Computed values

Crystal & Space group & Case & Method & Result \\
\hline
TaNbO$_{3}$F$_{3}$ & R3m & - & r²SCAN & largest site-resolved magnetic moment 0.23 Bohr magnetons; J$_{s}$ 0.00 T; unsigned degree of spin polarisation at E$_{F}$ 0.00 %; E(lowest non-FM order) − E(FM) -22 meV per magnetic atom \\
Ba$_{3}$Cu$_{2}$O$_{6}$ & Cmmm & - & HSE06+D3 & average volume per atom 16.2 A^3/atom \\
CsCu$_{3}$O$_{2}$ & P$\bar{3}$m1 & temperature: 600, bands: hse06, doping: 21 & Boltzmann transport at a constant relaxation time (r²SCAN's bands fitted to HSE06's, with spin-orbit coupling) & CRTA Seebeck coefficient α at a p-type doping level of 10²¹ cm⁻³ and 600 K 129 μV/K; conductivity effective mass m*$_{c}$ at 600 K for a hole concentration of 10²¹ cm⁻³ 1.36 m_0; p-type Fermi surface complexity factor N$_{v}$*K* (10²¹ cm⁻³, 600 K) 2.5; power factor S²σ at optimal hole doping at 600 K for a relaxation time of 10 fs 35.2 μW/(cm K²); (S²σ)_max for hole doping along the highest-PF axis (CRTA, τ = 10 fs, T = 600 K) 53.0 μW/(cm K²); peak σS² along the most favourable axis relative to σS² along the least favourable axis at equal p-type doping (600 K) 383.4 \\
Ti$_{2}$B$_{2}$C & R$\bar{3}$m & - & GGA-PBEsol & electrical resistivity of a square nanowire 8 nm wide at 300 K 37.1 μΩ cm \\
BeAlAsTe & R3m & - & r²SCAN & optical dielectric constant calculated with r2SCAN 7.62 \\
BaLu$_{2}$O$_{4}$ & Pnma & - & r²SCAN & lattice thermal conductivity along the a axis at 300 K from the Boltzmann transport equation with r2SCAN 5.31 W/m·K; phonon thermal conductivity along b at 300 K from r²SCAN Boltzmann transport calculations 10.93 W/m·K; κ$_{L}$,c(300 K) from DFT (r2SCAN) + phonon BTE 4.68 W/m·K; mean free path above which phonons carry half of the heat at 300 K (Boltzmann transport, r²SCAN) 40.7 nm; isotopically pure average lattice thermal conductivity at 300 K (r2SCAN, BTE) 7.00 W/m·K; fractional four-phonon contribution to the inverse lifetime of heat-carrying phonons at 300 K from Boltzmann transport theory at the r2SCAN level 5.0 % \\
CaAl$_{2}$SiS$_{6}$ & P4/ncc & - & HSE & calculated E$_{g}$ 4.33 eV \\
Li$_{2}$ZrBi$_{2}$ & P$\bar{3}$m1 & - & r²SCAN & net magnetic moment μ 0.00 Bohr magnetons per atom \\
ScTaOs2 & Fm-3m & - & r²SCAN, with independent particles & extinction coefficient κ of the film at a wavelength of 365 nm 3.60; index of refraction of the film at 365 nm 3.78 \\
RbCuO & Pnma & temperature: 300 & Boltzmann equation in PET-MAD, on a structure that the potential relaxed and DFT didn't & κ$_{C}$/(κ$_{P}$ + κ$_{C}$) at 300 K (phonon BTE, ML potential) 10.49 %; 4ph share of the total scattering rate of heat-carrying phonons at 300 K (phonon BTE with an ML potential) 16.6 %; phonon mean free path at 50% cumulative lattice thermal conductivity at 300 K (BTE, machine-learning potential) 3.7 nm; κ$_{lat}$ (a axis, 300 K, MLIP-BTE) 0.83 W/m·K; κ$_{L}$ along b at 300 K (BTE, MLIP) 2.77 W/m·K; κ$_{L}$ along c at 300 K (MLIP-BTE) 0.80 W/m·K \\
Pb$_{4}$AsP$_{3}$ & R$\bar{3}$ & - & perturbation theory (r²SCAN) & AMSET input high-frequency relative permittivity 11.0 \\
FeGaF5 & C2/m & - & HSE06, on the structure from r²SCAN+U, of the electrons alone, at long wavelengths & optical refractive index 1.480; optical anisotropy Δn 0.013 \\